1. orthorhombic Ag2Ge4Pd2Sr3(114) (space group Immm, no. 71), terminated by Ge over Ge and SrAg: r²SCAN average surface stress (f_xx + f_yy)/2 (positive in tension) 0.2 N/m
2. orthorhombic N2NiZr4(130) (space group Cmcm, no. 63), terminated by Ni over Zr: r²SCAN average surface stress (f_xx + f_yy)/2 (positive in tension) 2.9 N/m
3. monoclinic Ba19In9N9(11-1) (space group C2/m, no. 12), terminated by Ba over BaIn, Ba and In: r²SCAN+rVV10 average surface stress (f_xx + f_yy)/2 (positive in tension) 0.4 N/m
4. triclinic C12H10Cl3N2Sb(1-10) (space group P-1, no. 2), terminated by H over Cl: r²SCAN+rVV10 average surface stress (f_xx + f_yy)/2 (positive in tension) -0.1 N/m
5. tetragonal Ag2CaSr2(201) (space group P4/mbm, no. 127), terminated by Ag over Sr: r²SCAN average surface stress (f_xx + f_yy)/2 (positive in tension) 0.1 N/m
6. orthorhombic BaCuSe3Y(130) (space group Cmcm, no. 63), terminated by Cu over Ba: r²SCAN+rVV10 average surface stress (f_xx + f_yy)/2 (positive in tension) 0.7 N/m
7. NaDySe2 (space group R-3m), (10-11) surface, ending in half a plane of Na over Se: r²SCAN+rVV10 (remark: 4f levels left out) average surface stress (f_xx + f_yy)/2 (positive in tension) 0.2 N/m
8. hexagonal GST124(10-14), terminated by a half-occupied layer of Ge over Te: r²SCAN+rVV10 average surface stress (f_xx + f_yy)/2 (positive in tension) -0.1 N/m